Calculated properties

An O atom (bonded to 2 Ga and 1 Zn; 3.16 Å from the defect) at interstitial H (charge -1; as a hydroxyl; nearest metals Ga at 2.5 Å, Zn at 2.5 Å, Zn at 2.5 Å, Ga at 3.0 Å and Ga at 3.0 Å) in amorphous ternary oxide containing gallium and zinc in a mole ratio of 2 to 1 was studied in r2SCAN meta-GGA (remark: such values missed their lab check; a learned potential made the glass; metals trap two of the electrons; includes a lasting rearrangement of the glass), where its ¹⁷O QCC (C_Q) equals 6.05 MHz and its asymmetry η_Q of the quadrupole coupling tensor equals 0.51. An O atom (bonded to 2 In, 1 Ga and 1 Zn at 1.82 to 2.33 Å) in amorphous 3:2:1 indium-gallium-zinc oxide (melt-quench model no. 6, without defects) was studied in LAK on r2SCAN geometries (remark: such values missed their lab check; a learned potential made the glass; the sign means little, as η is near 1), where its ¹⁷O QCC (C_Q) equals 2.12 MHz. Within HSE06 on r2SCAN geometries, an O atom (bonded to 1 Ga and 3 Zn; 3.09 Å from the defect) at an O vacancy holding one H (charge +1; as H on metal; the missing O was bonded to 1 Ga and 2 Zn; nearest metals Zn at 1.6 Å, Zn at 1.9 Å, Ga at 2.8 Å, Ga at 3.2 Å and Ga at 3.4 Å) in amorphous ternary oxide containing gallium and zinc in a mole ratio of 1 to 1 (remark: such values missed their lab check; a learned potential made the glass; includes a lasting rearrangement of the glass) is found to have a ¹⁷O QCC (C_Q) of -2.48 MHz. Within r2SCAN with semicore states, an O atom (bonded to 3 Ga at 1.85 to 2.06 Å) in amorphous Ga-Zn oxide (Ga:Zn = 5:1) (defect-free, quenched sample 4) (remark: such values missed their lab check; a learned potential made the glass) is found to have a ¹⁷O QCC (C_Q) of 5.32 MHz. An O atom (bonded to 1 In and 2 Ga; 2.98 Å from the defect) at an O vacancy holding one H (charge +1; as H on metal; the missing O was bonded to 1 In, 1 Ga and 1 Zn; nearest metals Ga at 1.9 Å, In at 2.2 Å, Zn at 2.2 Å, Ga at 3.4 Å and Ga at 3.6 Å) in amorphous 1:4:1 indium-gallium-zinc oxide was studied in LAK on r2SCAN geometries (remark: such values missed their lab check; a learned potential made the glass), where its ¹⁷O QCC (C_Q) equals 5.03 MHz. Within LAK on r2SCAN geometries, an O atom (bonded to 1 In and 2 Ga; 3.10 Å from the defect) at interstitial H (charge -1; as a hydroxyl; nearest metals In at 2.3 Å, Ga at 2.5 Å, Ga at 2.6 Å, Ga at 2.7 Å and Zn at 3.0 Å) in amorphous 2:3:1 indium-gallium-zinc oxide (remark: such values missed their lab check; a learned potential made the glass; metals trap two of the electrons, and in HSE06 such forms are almost never as stable as charge +1; includes a lasting rearrangement of the glass) is found to have a ¹⁷O QCC (C_Q) of 5.35 MHz. Within r2SCAN meta-GGA, an O atom (of a hydroxyl; neighbours Ga at 1.92 Å (which has 4 O), In at 2.15 Å (6 O); H at 0.989 Å; 0.99 Å from the defect) at an O vacancy holding two H (charge +2; as one H on metal and a hydroxyl; the missing O was bonded to 1 In, 1 Ga and 1 Zn; nearest metals Ga at 1.7 Å, In at 2.3 Å, Zn at 2.4 Å, In at 3.3 Å and Zn at 3.4 Å) in amorphous 2:1:2 indium-gallium-zinc oxide (remark: such values missed their lab check; a learned potential made the glass; the sign means little, as η is near 1) is found to have a ¹⁷O QCC (C_Q) of -4.98 MHz and an asymmetry η_Q of the quadrupole coupling tensor of 1. Within HSE06 on r2SCAN geometries, an O atom (bonded to 2 In and 1 Ga; 2.97 Å from the defect) at interstitial H (charge -1; as a hydroxyl; nearest metals In at 2.6 Å, In at 2.8 Å, In at 2.8 Å, In at 2.8 Å and Ga at 2.8 Å) in amorphous In-Ga oxide (In:Ga = 2:1) (remark: such values missed their lab check; a learned potential made the glass; metals trap two of the electrons, and in HSE06 such forms are almost never as stable as charge +1; includes a lasting rearrangement of the glass; the sign means little, as η is near 1) is found to have a ¹⁷O QCC (C_Q) of 3.62 MHz.